Computed values

* silver bromide (space group P4/nmm): HSE computed least direct gap 2.67 eV [expt.: AgBr (phase not stated): smallest direct gap 4.44 eV (4.2 K, exciton peak plus binding energy, optical absorption)]
* Be2Ge3O8 (space group Pmn21): HSE computed least direct gap 3.90 eV
* RbAgH<sub>3</sub> (space group I4/mmm): r2SCAN+rVV10 computed least direct gap 1.12 eV
* CsRb<sub>5</sub>BaSi<sub>8</sub>O<sub>20</sub> (space group Cm): HSE computed least direct gap 5.86 eV, computed band gap with spin-orbit coupling 5.77 eV
* lead metaniobate (space group Pbcn): HSE computed least direct gap 4.19 eV, computed band gap with spin-orbit coupling 3.83 eV
* Al<sub>2</sub>SiCN<sub>2</sub> (space group Cmc2<sub>1</sub>): r²SCAN computed least direct gap 4.40 eV
* Al<sub>2</sub>Ge<sub>3</sub>O<sub>9</sub> (space group Cm): HSE computed least direct gap 4.39 eV, density 4.86 g/cm³
* CsSbO<sub>3</sub> (space group R-3): HSE computed least direct gap 4.54 eV, computed band gap with spin-orbit coupling 4.35 eV
* Nd<sub>3</sub>O<sub>4</sub>F (space group R-3m): HSE (remark: 4f levels left out) computed least direct gap 5.70 eV
* B2CsHfO9RbW (space group Cc, No. 9): HSE computed least direct gap 5.75 eV
* CaMgSn<sub>2</sub>Te<sub>4</sub> (space group P4mm): HSE computed least direct gap 0.80 eV
* Mg<sub>2</sub>Ga<sub>2</sub>(CN<sub>2</sub>)<sub>5</sub> (space group P-1): r2SCANh computed least direct gap 3.40 eV, computed band gap with spin-orbit coupling 3.11 eV, density 3.06 g/cm³, energy above competing phases 138 meV/atom
* Pb<sub>6</sub>TiO<sub>8</sub> (space group P2<sub>1</sub>/c): r²SCAN computed least direct gap 2.10 eV
* MnTi<sub>2</sub>O<sub>5</sub> (space group Cmcm): r2SCAN+U computed least direct gap 2.00 eV
* ordered HgW<sub>1.5</sub>Mo<sub>0.5</sub>Se<sub>3</sub>S (space group R-3m): HSE computed least direct gap 0.61 eV
* ordered CsSn<sub>2.5</sub>Si<sub>1.5</sub>B<sub>8</sub>N<sub>8</sub>F<sub>12</sub> (space group P1): HSE computed least direct gap 5.35 eV, computed band gap with spin-orbit coupling 5.18 eV, density 2.83 g/cm³, energy above competing phases 26 meV/atom